First-principles data

Task: estimate the r²SCAN on r²SCAN+rVV10 geometries result for a surface N atom (bonded to 3 Al, and to Al of the adsorbate; 1.7 Å below the adsorbate-free surface's top heavy atom) beside the adsorbed product of the step N-H* + AlEt3 → N-AlEt2* + C2H6 on AlN(10-10), with one NH2 on each top Al and one H on each top N (coverage 1.08 per nm²) (remark: the product may have lower forms).
Answer: Bader charge of N (ground state) -2.41 e and Bader charge of N (with the core hole, counting its charge) -1.78 e

Task: estimate the r²SCAN+rVV10 result for a C atom (bonded to 3 H and In; C-In 2.16 Å) of intact adsorbed InMe3 on clean (-111)-oriented monoclinic HfO2 surface (at a coverage of 0.76/nm²).
Answer: bond length C-H 1.09 Å and height above the adsorbate-free surface's top heavy atom 3.3 Å

Q: What does r²SCAN give for a Zn atom (bonded to 4 O; to 5 O without the defect; 3.50 Å from the defect) at an O vacancy holding two H (charge 0; as two H on metals; the missing O was bonded to 1 In, 1 Ga and 1 Zn; nearest metals Zn at 2.1 Å, In at 2.1 Å, Zn at 2.7 Å, Ga at 3.0 Å and Ga at 3.1 Å) in amorphous InGaZnO4 (cooled at 3 K/ps) (remark: such values missed their lab check; a learned potential made the glass)?
A: The quadrupole coupling C_Q of ⁶⁷Zn is 13.1 MHz and the field-gradient asymmetry η is 0.22.

Q: What does HISS give for one N atom replacing one O atom in amorphous In-Zn oxide (In:Zn atomic ratio 2:1) (site: O, original first shell: 3 In at 2.11/2.14/2.16 Å + 1 Zn at 2.39 Å) (remark: a learned potential made the glass; not checked against measurements, and a related check on crystals missed; a single hole may be bound too weakly; one site in one model)?
A: The transition level below conduction band (+1/0) is 0.77 eV, the transition level below conduction band (0/-1) is 0.14 eV, the transition level above valence band (+1/0) is 2.06 eV and the transition level above valence band (0/-1) is 2.69 eV.

Task: estimate the optB86b-vdW result for a parallel bilayer of MoSe2 in AbA BcB stacking (at -4% biaxial strain, sites lettered from the bottom, anions in capitals) (remark: not checked against measurements; sensitive to the choice of valence shells).
Answer: interlayer spacing between the facing atomic planes 3.247 Å

Task: estimate the optB88-vdW//rev-vdW-DF2 result for the reaction Hacac* → acac* + H* on Al-terminated θ-CuAl2(001) (Hacac: acetylacetone (enol), acac: acetylacetonate) (remark: not checked against measurements; the surface itself rearranges).
Answer: reaction energy (each species adsorbed separately) -1.00 eV

Task: estimate the ωB97M-V//ωB97X-D3(BJ) result for the gas-phase dissociation W(NMe2)⁻ → W⁻ + NMe2 (remark: not checked against measurements).
Answer: dissociation energy at 0 K 2.95 eV

Task: estimate the HSE06 on r²SCAN+rVV10 geometries result for monoclinic (P21/c) ZrO2 with C on 3.12% of the cation sites (stress-free, one quasi-random Zr31CO64 cell) (remark: not checked against measurements).
Answer: calculated band gap (counting any defect levels) 5.2 eV